NaSrCaInBr6 [R3] was studied in HSE03+SOC, where its bulk modulus equals 19 GPa.
Within HISS, CaCoS2O8 [C2/m] is found to have a bulk modulus of 65 GPa.
Within DFT-r2SCAN, calcium gold oxide (CaAuO2) [C2/m] is found to have a bulk modulus of 105 GPa.
AgGa2PSe2 [I-4m2] was studied in DFT-PBEsol, where its bulk modulus equals 67 GPa.
Within PET-MAD-S 1.6 (machine-learned potential), indium gallium aluminum nitride (InGa2Al2N5) [Imm2] is found to have a bulk modulus of 184 GPa.
Within HSE12s, YAgS2 [P-421m] is found to have a bulk modulus of 70 GPa.
Within PET-OMAD-S (machine-learned potential), Cu3TaS2Te2 [Cmm2] is found to have a bulk modulus of 38 GPa.
Within DFT-PBEsol, Zr2Cu2GeSiSb2 [P-4m2] is found to have a bulk modulus of 115 GPa.
Within DFT-PBEsol, magnesium mercury cadmium sulfide (MgHg2Cd2S5) [Imm2] is found to have a bulk modulus of 60 GPa.
Within PET-OMat-S (machine-learned potential), intermetallic W2Co3Al [Cmmm] is found to have a bulk modulus of 235 GPa.
Within DFT-PBEsol, BaCaIrAgN [Imma] is found to have a bulk modulus of 74 GPa.
intermetallic W3Ru [Pm-3n] was studied in PET-OMAD-S (machine-learned potential), where its bulk modulus equals 293 GPa.
Within MACE-MPA-0 (machine-learned potential), intermetallic IrNiCu [P3m1] is found to have a bulk modulus of 222 GPa.
Within PET-OMat-S (machine-learned potential), InGaB2N4 [I-42m] is found to have a bulk modulus of 218 GPa.
V5Al [Cmmm] was studied in DFT-PBEsol, where its bulk modulus equals 179 GPa.
tantalum niobium molybdenum phosphide (TaNbMoP3) [Cm] was studied in DFT-PBEsol, where its bulk modulus equals 215 GPa.
Al5P4Sb [Imm2] was studied in DFT-PBEsol, where its bulk modulus equals 78 GPa.
francium cadmium hydride (Fr2CdH4) [I4/mmm] was studied in SOGGA, where its bulk modulus equals 17 GPa.
Within DFT-HSE06, intermetallic TaNi2Sn [Fm-3m] is found to have a bulk modulus of 200 GPa.
Within DFT-PBEsol, AgGa3As2Se2 [P-4m2] is found to have a bulk modulus of 64 GPa.
Within DFT-PBEsol, intermetallic Hf2Co3Al [R-3m] is found to have a bulk modulus of 188 GPa.
Within DFT-PBEsol, CdZn3S3Te [Cm] is found to have a bulk modulus of 61 GPa.
Within DFT-PBEsol, NaZnSb [P63/mmc] is found to have a bulk modulus of 31 GPa.
intermetallic Rh2PdZn3 [P4/mmm] was studied in MACE-MPA-0 (machine-learned potential), where its bulk modulus equals 149 GPa.